DFT results

According to PET-OMat-S (machine-learned potential), ordered SrMg₀.₅Cd₁.₅ (Cm, #8) has a bulk modulus of 27 GPa.
According to DFT-HSE06, W6IrRh (Pm-3) has a bulk modulus of 335 GPa.
At the DFT-PBEsol level, Cd₄SeSTe₂ (Aem2, #39) shows a bulk modulus of 48 GPa.
According to DFT-PBEsol, ordered Mg₀.₅Zn₁.₅La (P4/mmm, #123) has a bulk modulus of 47 GPa.
At the DFT-r2SCAN level, Be₂HgZnSeTe₃ (Pmm2, #25) shows a bulk modulus of 55 GPa.
At the DFT-PBEsol level, Nb₂TaAu₂ (I4/mmm, #139) (keeping the Nb₂VAu₂ lattice) shows a bulk modulus of 252 GPa.
According to DFT-r2SCAN, CoRu₂Sb (Fm3̄m, #225) has a bulk modulus of 227 GPa.
At the MACE-MPA-0 (machine-learned potential) level, MgZrIrAl (F-43m) shows a bulk modulus of 158 GPa.
At the SevenNet-0 (machine-learned potential) level, RuIn₃ (P4₂/mnm, #136) shows a bulk modulus of 72 GPa.
According to DFT-PBEsol, Ga2AlAs2Sb (P3m1) has a bulk modulus of 62 GPa.
According to DFT-r2SCAN, YAgSi (P63/mmc) has a bulk modulus of 92 GPa.
According to DFT-PBEsol, ZnSnO3 (R32) (on the lattice of ZnPbO3) has a bulk modulus of 111 GPa.
According to PET-MAD-S 1.6 (machine-learned potential), Ta₂NbSe₄ (Pm, #6) has a bulk modulus of 74 GPa.
At the SevenNet-l3i5 (machine-learned potential) level, Cd2SSe (P3m1) shows a bulk modulus of 50 GPa.
According to DFT-r2SCAN, AuIn₃P₂Te₂ (P4̄m2, #115) has a bulk modulus of 58 GPa.
At the DFT-PBEsol level, MgAl₂P₂ (P6₃/mmc, #194) shows a bulk modulus of 75 GPa.
At the Stillinger-Weber (force field) level, Cd₃HgZn₄Se₈ (R3m, #160) shows a bulk modulus of 60 GPa.
According to PET-OMat-S (machine-learned potential), Pb5Se4Te (P-6m2) has a bulk modulus of 36 GPa.
According to PET-OMat-S (machine-learned potential), Tl2CaMn2Te4 (C2/m) has a bulk modulus of 19 GPa.
According to DFT-r2SCAN, ordered Sn₀.₀₆₂₅Ge₀.₁₂₅Si₀.₈₁₂₅ (P4̄2m, #111) has a bulk modulus of 89 GPa.
At the EAM (force field) level, Co₆PtPd (Cm, #8) shows a bulk modulus of 189 GPa.
According to DFT-PBEsol, Cd₂Zn₄S₃Se₃ (P3m1, #156) has a bulk modulus of 64 GPa.
According to DFT-PBEsol, CuCd₂AlTe₄ (I4̄2m, #121) has a bulk modulus of 49 GPa.
At the DFT-r2SCAN level, CaAg6Ga2 (P4/mmm) shows a bulk modulus of 82 GPa.
At the DFT-PBEsol level, KLaS₂ (R3̄m, #166) shows a bulk modulus of 40 GPa.
At the DFT-r2SCAN level, ScAuHg (P4/mmm, #123) shows a bulk modulus of 102 GPa.
According to DFT-r2SCAN, NpN (P6₃mc, #186) (remark: doubtful) has a bulk modulus of 118 GPa.
According to MACE-MPA-0 (machine-learned potential), Co₃NiCu₂ (Amm2, #38) has a bulk modulus of 173 GPa.
At the HSE06+D3 level, Kr (Fm3̄m, #225) shows a bulk modulus of 2 GPa. When Kr (fcc, Fm-3m) is measured, the bulk modulus is 3.6 GPa (low temperature).
According to SevenNet-0 (machine-learned potential), BaAg₂IrF₈ (P2/m, #10) has a bulk modulus of 31 GPa.
At the DFT-PBEsol level, RbTaBr₆ (R3̄m, #166) shows a bulk modulus of 9 GPa.
At the MACE-MPA-0 (machine-learned potential) level, Ag₄Cu₂Sn₂SOTe₆ (Cm, #8) shows a bulk modulus of 39 GPa.